Computed values

At the r²SCAN+rVV10 level, cation-codoped polar orthorhombic ZrO2 containing Sc (6.25% of cation sites) and Mo (3.12% of cation sites) (stress-free, one quasi-random Zr29Sc2MoO64 cell, single domain, axis 1 the long one and 3 along the polarization as counted from fluorite) (remark: not checked against measurements) shows a C44 of 85 GPa, a C55 of 83 GPa and a C66 of 120 GPa.